DFT results

[SOGGA11] HfV3Si2C6 (space group #156): volume = 11.9 Å³ per atom
[MN15-L] Y2BiSbSe6 (space group Pm): calculated smallest direct gap = 0.992 eV
[DFT (r2SCAN)] Ta2Mo2S7Se (space group #156): density of states within about 0.4 eV of the Fermi level = 0.463 states/eV per atom
[vdW-DF-cx] intermetallic Pd2InSn (space group #123), on the lattice of Pd2InAl: density of states within about 0.2 eV of the Fermi level = 0.290 states/eV per atom
[optPBE-vdW] CaTlInBr2Cl2 (space group #8): hole mass (harmonic mean over directions) = 1.198 m_e, energy of mixing from CaTlInBr4 and CaTlInCl4 in the Cm structure = 2.497 meV/atom
[DFT (r2SCAN)] Mg2SSe (space group R-3m), -3% biaxial strain in the (0001) plane, other dimensions held: energy relative to the unstrained cell = 21.15 meV/atom, mean in-plane stress, positive in tension = -6.297 GPa
[optB86b-vdW] In3B2As5 (space group #160): volume = 22.6 Å³ per atom
[DD-r2SCANH] rubidium lead iodide (space group #140), on the lattice of CsPbI3: calculated band gap = 2.87 eV
[rVV10] YHBrI (space group P63mc), at 1 GPa (remark: without LO-TO splitting): highest zone-center phonon = 1009 cm⁻¹
[DFT (r2SCAN)] Pb4ZnSSe4 (space group #160): formation energy = -0.53 eV per atom
[DFT (r2SCAN)] magnesium cadmium beryllium sulfide MgCd2BeS4 (space group #6): density = 3.694 g/cm³, mean distance to the nearest neighbour = 2.309 Å, lattice constant a = 6.476 Å, lattice constant b = 3.910 Å, lattice constant c = 6.859 Å, β of the conventional cell = 90.03 °
[DFT (PBEsol)] RbScC2S4O2 (space group #2) (remark: doubtful: two programs disagree under PBEsol): highest zone-centre vibration of the computed cell = 1420 cm⁻¹
[PET-MAD-S 1.6 (machine-learned potential)] LaTeF (space group #194): bulk modulus = 69 GPa
[DFT (PBEsol)] zinc mercury lead oxide ZnHgPb2O6 (space group #146): lowest optical phonon at the zone centre (negative if imaginary) = 51.08 cm⁻¹
[MACE-MPA-0 (machine-learned potential)] intermetallic LaMg2Zn2 (space group #12) (remark: doubtful: it relaxed to a cell whose proportions differ from the given one's by over 8%): formation energy = -0.21 eV per atom
[hybrid DFT (HSE06)] Al3P2Sb (space group #156), -2.4% uniaxial strain along [11-20], other dimensions held: calculated band gap = 0.54 eV
[SCAN0] AgAl2S3I (space group Cm): calculated smallest direct gap = 3.956 eV
[PET-OMAD-S (machine-learned potential)] intermetallic VPd2Zn (space group #123) (remark: without LO-TO splitting): highest zone-center phonon = 260 cm⁻¹
[DFT (PBEsol)] intermetallic TaW (space group #65): phonon-limited resistivity at 300 K = 6.5 μΩ cm
[DFT (r2SCAN)] intermetallic Hf2Zr3Ga (space group #123): resistivity from phonons at 300 K (in the basal plane) = 58.52 μΩ cm, resistivity from phonons at 300 K (along c) = 101.9 μΩ cm, electron-phonon coupling constant λ = 1.070, electrons' mean free path at 300 K = 1.830 nm
[PET-OMat-S (machine-learned potential)] intermetallic ScTiInAl (space group #139): volume = 19.4 Å³ per atom
[PET-OMAD-S (machine-learned potential)] RbCdPBr3Cl3 (space group P1): volume = 33.0 Å³ per atom
[MACE-MPA-0 (machine-learned potential)] zirconium aluminum nitride Zr6AlN (space group #148): formation energy = -0.55 eV per atom
[DFT-LDA] intermetallic LiZnPtSn (space group #216): volume = 15.1 Å³ per atom
[hybrid DFT (HSE06)] rubidium magnesium thallium fluoride RbMgTlF4 (space group #107): calculated band gap = 5.35 eV
[PET-OMat-S (machine-learned potential)] TaRu3Ge2 (space group P4/mmm), +0.8% uniaxial strain along [001]: volume = 14.7 Å³ per atom
[PET-OMAD-S (machine-learned potential)] intermetallic PtAu (space group #51): volume = 16.0 Å³ per atom
[DFT (PBEsol)] TaV2MoP4 (space group Pmm2): phonon-limited resistivity at 300 K = 29.3 μΩ cm
[TM] alpha-Sn (space group Fd-3m), -0.8% uniaxial strain along [001]: density of states within about 0.2 eV of the Fermi level = 0.037 states/eV per atom, energy relative to the unstrained cell = 0.487 meV/atom, uniaxial stress, positive in tension = -0.427 GPa
[DFT (r2SCAN)] intermetallic CoCuPd8 (space group #65), at 9 GPa: lattice constant a = 3.856 Å, lattice constant b = 18.42 Å, lattice constant c = 3.856 Å, density = 11.81 g/cm³, mean distance to the nearest neighbour = 2.626 Å, shortest distance from Pd to its first shell of neighbours = 2.558 Å
[AM05] intermetallic LaAgGa2 (space group #166): lowest optical phonon at the zone centre (negative if imaginary) = 92.66 cm⁻¹
[DFT (PBEsol)] AgAl3As2Te2 (space group P-4m2), -0.8% biaxial strain in the (100) plane (remark: without LO-TO splitting): highest zone-center phonon = 371 cm⁻¹